First-principles data

According to r2SCAN, the (110) surface of TlPbI3 (Cmcm) (17.5 Å film) has an EA of 3.50 eV.